Simulation summary

ZnSiN2 in R3m, (11-20) surface, 4.5 Å film | LDA | surface energy σ 1.76 J m-2
AgInBi(100) surface in Imm2, 6.4 Å film | PET-OMat-S (machine-learned potential) | surface energy σ 0.24 J m-2
CuZr2(110) surface in I4/mmm, 6.8 Å film | MS2 (remark: doubtful: it includes the strain energy of another functional's geometry) | surface energy σ 1.94 J m-2
Heusler Ni2MnSn(110) surface in Fm-3m, 4.2 Å film | MACE-MPA-0 (machine-learned potential) | surface energy σ 1.20 J m-2
MnPBr(100) surface in Pca2_1, 8.8 Å film | PET-OMat-S (machine-learned potential) (remark: not the ground state) | surface energy σ -0.13 J m-2
face-centered tetragonal In(110) surface, 14.6 Å film | GGA-PBE | surface energy σ 0.33 J m-2 [experiment: In (I4/mmm): mean surface energy 0.63 J/m² (generally measured just below melting point)]
Ti4CN3(11-20) surface in R-3m, 4.5 Å film | GGA-PBE | surface energy σ 3.04 J m-2
CaF2-type NiSi2(111) surface, 18.9 Å film | GGA-PBE | surface energy σ 1.02 J m-2
CsCd4P3(11-20) surface in R-3m, 10.9 Å film | PW91 (remark: doubtful: it includes the strain energy of another functional's geometry) | surface energy σ 0.35 J m-2
2H delafossite GaCuO2(10-10) surface, 7.9 Å film | SevenNet-0 (machine-learned potential) | surface energy σ 0.59 J m-2
wurtzite BN(11-20) surface, 7.7 Å film | GGA-PBE | surface energy σ 2.17 J m-2
MnFe6(100) surface in C2/m, 4.4 Å film | r²SCAN (remark: doubtful: it includes the strain energy of another functional's geometry) | surface energy σ 2.60 J m-2